NbCl5* dissociation to NbCl4* + Cl* over Si-precovered, Si-terminated NbSi2(10-12) (13.7 adatoms/nm²) (cell cross-section 1.53 nm^2) was studied in r²SCAN+rVV10//rev-vdW-DF2 (remark: the same calculation in rev-vdW-DF2 missed its lab check on clean surfaces' barriers; the layer has a lower arrangement that the search missed; the surface itself rearranges), where its apparent activation barrier, referenced to the gas-phase reactant equals -1.45 eV and its transition-state energy relative to that on the clean surface, both referenced to the gas phase equals 1.12 eV.
A surface Rh atom (bonded to H and 9 Rh, and to Si of the adsorbate; 0.1 Å above the adsorbate-free surface's top heavy atom) beside reacted SiH2 (split into SiH (on Rh) and H (on Rh)) on bare Rh(111) surface (areal coverage of 1.01 per square nanometer) was studied in RPBE ΔSCF on r²SCAN+rVV10 geometries (remark: its lab check passed, but had no case like this; other products may be lower), where its Rh 3d5/2 binding energy (referenced to the Fermi level, calibrated to one measured line) equals 307.00 eV and its Rh 3d5/2 CLS relative to the substrate component equals -0.22 eV.
near-interface O vacancy in SiO2/Ge(001) (0.5 Å into the amorphous SiO2 from interface 1, total charge 0, reaction: Si-Ge + H2O → Si-OH + H-Ge) was studied in RPBE (remark: one path at one site in one model; may include a change elsewhere in the stack; not checked against measurements), where its reaction energy equals 0.31 eV.
Within DD-r²SCAN, N on O's site next to Si on Al's site in rhombohedral LaAlO3 [R-3c] (in its lowest form at each charge) (remark: rough, as the host's stress is far from linear; not checked against measurements) is found to have a lowest principal elastic dipole moment at charge +4 and EF = Ev (positive sign: defect expands the lattice) of 8.0 eV, a second-largest principal value of the elastic dipole tensor Pij at q = +4 with the Fermi level at the valence band edge (positive sign for expansion) of 16.3 eV and a largest principal elastic dipole component, q = +4, Fermi level referenced to and set at the VBM (positive sign for lattice dilation) of 34.4 eV.
acid hydrolysis of the Si–O bond in the low-k organosilicate cluster model Si(CH3)3-OH by aqueous H3O⁺ (extra explicit H2O: 3, etchant: 1 mol/L, pathway: direct, no adduct) was studied in DLPNO-CCSD(T)/CBS//B3LYP-D4 plus ωB97M-V/SMD solvation (remark: this method missed its lab check; the change with temperature is unreliable; a lower path may exist; probably too high, as the hydronium must stay beside the bond), where its log₁₀(k_TST/s⁻¹) per bond (80 °C, [etchant] = 1 M) equals 1.2 and its log₁₀(k_TST/s⁻¹) per bond (160 °C, [etchant] = 1 M) equals 2.1.
An O atom (bonded to 3 Ga; 1.67 Å from the defect) at interstitial H (charge -1; as a hydroxyl; nearest metals Ga at 2.3 Å, Ga at 2.4 Å, Ga at 2.6 Å, Ga at 2.7 Å and Ga at 2.8 Å) in amorphous phase of In-Ga-Zn-O with 1:4:1 cation stoichiometry was studied in r2SCAN meta-GGA (remark: such values missed their lab check; a learned potential made the glass; metals trap two of the electrons, and in HSE06 such forms are almost never as stable as charge +1; includes a lasting rearrangement of the glass), where its ¹⁷O NMR quadrupolar coupling parameter C_Q equals 4.13 MHz and its quadrupolar asymmetry parameter ηQ equals 0.22.
a single oxygen vacancy with an added NH unit near the amorphous HfO2/amorphous InGa3Zn2O8 heterointerface (distance from interface 1 into the amorphous HfO2: 0.2 Å) was studied in HISS (remark: one site in one model; the glass itself may hold the carrier; the passivant doesn't stay bonded at the defect; includes a wider rearrangement of the stack; the same calculation in HSE06 missed its lab check), where its trap energy ET − EV for the +4/0 transition, with respect to the a-InGa3Zn2O8 valence band equals 3.22 eV.
Within RPBE on r²SCAN geometries, Zn on Ti's site in amorphous TiB2 (mean over sites) (remark: not checked against measurements; a learned potential made the glass; sites were chosen for an easy hop of the host's atom) is found to have a migration barrier into a neighboring Ti vacancy of 0.61 eV.
Ta substituting for one Ti atom 1.3 Å beneath the Si-terminated (021) surface of C49-TiSi2 (axis setting a < c < b) was studied in r²SCAN+rVV10 on rescaled rev-vdW-DF2 geometries (remark: the same calculation in rev-vdW-DF2 missed its lab check on pure metals; the real surface would probably be partly covered by its own adatoms), where its substitution energy of Ta for Ti relative to bulk Ta and bulk Ti equals 0.50 eV and its energy change on moving the impurity to this site from an equivalent site 4.5 Å below the surface equals -0.08 eV.
Within transition-state theory with Eckart tunneling on PBE0-D3(BJ)//ωB97X-D3(BJ), the vapour-phase abstraction Al(CH3CH(CH3)O)(CH3)2 + O → Al(CH3C(CH3)O)(CH3)2 + OH (remark: in ωB97M-V at 300 °C it's limited by collisions, so only an upper bound; overstated, as the saddle lies below the reactants; the pair may be trapped as a complex) is found to have a log10 of the high-pressure-limit rate constant (cm³ molecule⁻¹ s⁻¹) at 100 °C of -9.2, a log10 of the high-pressure-limit rate constant (cm³ molecule⁻¹ s⁻¹) at 200 °C of -9.2, a log10 of the high-pressure-limit rate constant (cm³ molecule⁻¹ s⁻¹) at 300 °C of -9.1 and a log10 of the high-pressure-limit rate constant (cm³ molecule⁻¹ s⁻¹) at 400 °C of -9.1.
OH on Cl-precovered Ir(111) (7.8 Cl/nm²) (cell cross-section 1.03 nm^2) was studied in rev-vdW-DF2 (remark: the layer rearranges into a higher form than its reference, and a lower one may exist; the search may have missed a lower arrangement of the layer), where its d(O_ads–Ir_surf), shortest equals 1.93 Å and its intramolecular O–H bond length of the adsorbed species equals 0.99 Å.
polar orthorhombic (Pca21) Hf0.5Zr0.5O2 with Er on 6.25% of the cation sites and compensating vacancies on 1.56% of the O sites (Hf15Zr15Er2O63 SQS (one configuration), (111) film strained biaxially by 0%, collective polarization reversal with role reversal of polar and spacer layers) was studied in r²SCAN+rVV10 (remark: not checked against measurements), where its transition-state energy for polarization switching, relative to the initial polar state equals 48.5 meV per formula unit, its relative energy of the reversed state (initial state = 0, dopants not redistributed) equals 15.6 meV per formula unit, its c-axis spontaneous polarization, half the polarization change on switching equals 48.9 μC/cm² and its out-of-plane Ps equals 28.4 μC/cm².
Within HSE06 on r²SCAN geometries, a Ga atom (bonded to 4 O; 3.64 Å from the defect) at an O vacancy holding one H (charge +1; as H on metal; the missing O was bonded to 1 In and 2 Ga; nearest metals Ga at 1.9 Å, Ga at 2.1 Å, In at 2.2 Å, Ga at 3.6 Å and Ga at 3.6 Å) in amorphous In-Ga-O with In:Ga = 1:5 (remark: such values missed their lab check; a learned potential made the glass) is found to have a ⁷¹Ga quadrupole coupling constant (C_Q) of 33.0 MHz.
Within r²SCAN+rVV10//rev-vdW-DF2, *BH3 → *BH2 + *H on Mo(321) predosed with chlorine to 7.2 atoms nm⁻² (cell cross-section 1.11 nm^2) (remark: the same calculation in rev-vdW-DF2 missed its lab check on clean surfaces' barriers; the layer rearranges into a higher form than its reference, and a lower one may exist) is found to have a reaction barrier measured from the adsorbed reactant of 0.01 eV, an Ea,rev (from separately adsorbed products) of 0.61 eV and a transition-state energy relative to that on the clean surface, both referenced to the gas phase of 0.49 eV.
a free pair of neutral tantalum and lead atoms (lowest-energy state found, with respect to the isolated atoms) was studied in scalar-relativistic CCSD(T) (remark: not checked against measurements; lacks spin-orbit coupling, which matters here; less sure, as one determinant describes the pair poorly), where its interaction energy at a separation of 1.6 Å equals 27.83 eV.
A Cl atom (bonded to 3 Co of the surface) of the adsorbed product of the step TaCl5 → TaCl4* + Cl* on bare Co(0001) surface (areal coverage of 1.19 per square nanometer) was studied in RPBE ΔSCF on r²SCAN+rVV10 geometries (remark: its lab check passed, but had no case like this; the product may have lower forms), where its Cl 2p3/2 binding energy (referenced to the Fermi level, calibrated to one measured line) equals 198.62 eV.
Within ωB97X-D3(BJ), gaseous TeH(NiPr2)⁺ (doublet, cation of: (diisopropylamido)hydridotellurium) (remark: the ion is at best metastable) is found to have an E_ZPE of 5.541 eV.
Substitutional Co on the Ti site in tetragonal STO [I4/mcm, tetragonal] (-1 charge state, S = 2, near-C1 symmetry) was studied in r²SCAN on HSE06 geometries (remark: the ground state is unsure; some of the distortion may be the host's own), where its sum of Co atomic spin populations equals 3.05 electrons, its sum of O atomic spin populations equals 0.87 electrons, its sum of Sr atomic spin populations equals -0.01 electrons and its sum of Ti atomic spin populations equals 0.09 electrons.
An O atom (neighbours Zn at 1.94 Å (which has 4 O), Zn at 2.13 Å (4 O), In at 2.17 Å (4 O), In at 2.17 Å (5 O); 5.19 Å from the defect) at an O vacancy (charge +1; the missing O was bonded to 1 In, 1 Ga and 2 Zn; nearest metals Ga at 2.0 Å, In at 2.1 Å, Zn at 2.7 Å, Zn at 2.8 Å and In at 3.3 Å) in low-density a-InGaZnO4 model with ρ = 4.75 g·cm⁻³ was studied in HSE06 on r²SCAN geometries (remark: not checked against measurements; a learned potential made the glass; this form is never the stable one in HSE06), where its ¹⁷O isotropic hfcc equals -73.0 MHz, its principal value of A(¹⁷O) with the smallest magnitude equals -62.2 MHz, its intermediate-magnitude principal value of the ¹⁷O hyperfine tensor equals -62.5 MHz and its ¹⁷O hyperfine principal value (largest in magnitude) equals -94.4 MHz.
The S-Mg pair (S_O–Mg_Hf) in monoclinic hafnia (charge -2, on the O site with 3 Hf at 2.04 to 2.14 Å, atom: S with 1 Mg at 2.32 Å, 4 Hf at 2.39 to 3.12 Å and 6 O at 2.74 to 2.94 Å, part of the defect) was studied in r²SCAN ΔSCF (remark: such values missed their lab check, which had only other elements), where its S 2p XPS chemical shift vs. S on the O site (q = 0) equals -0.78 eV, its initial-state term of ΔEB(S 2p) (reference: S on the O site, defect charge 0) equals -0.80 eV and its S 2p XPS shift due to final-state effects (referenced to sulfur substituting for oxygen in the 0 charge state) equals 0.02 eV.
Within PBEsol on HSE06 geometries, substitutional Sc on the Sn site in rutile tin dioxide (charge 0, spin 1/2, about Cs symmetry, nucleus: Sn with 6 O at 2.00 to 2.16 Å, 2.16 Å from the atom with the most spin) is found to have an atomic spin population (Voronoi partitioning) of -0.005 electrons.
Within DFT-LDA, Be-Sn co-doped wurtzite GaN with 8.33% Be and 8.33% Sn on the cation sites (zero external stress, single Ga40Be4Sn4N48 SQS cell, concerted ferroelectric switching via layered hexagonal geometry) (remark: not checked against measurements) is found to have a transition-state energy for polarization switching, relative to the initial polar state of 426.2 meV per formula unit, a relative energy of the reversed state (initial state = 0, dopants not redistributed) of 0.0 meV per formula unit and a c-axis spontaneous polarization, half the polarization change on switching of 136.1 μC/cm².
polar orthorhombic (Pca21) Hf0.5Zr0.5O2 with Be on 3.12% of the cation sites and compensating vacancies on 1.56% of the O sites (lattice-matched to the polar phase's (111) plane under +2% biaxial strain, own minimum-energy orientation, cation disorder from a single Zr16Hf15BeO63 SQS) was studied in DFT-LDA (remark: not checked against measurements), where its energy relative to the polar orthorhombic Pca2_1 film equals 0.0 meV per formula unit.
Hf on Al's site next to Ti on Al's site in wurtzite AlN [P63mc] (charge +1, spin 1/2, about Cs symmetry, nucleus: N with 3 Al at 1.88 to 1.93 Å, 1 Ti at 2.04 Å and 1 Hf at 2.90 Å, 2.04 Å from the atom with the most spin) was studied in HSE06 hybrid DFT, where its p-projected spin magnetization within the atom's PAW sphere equals 0.010 electrons.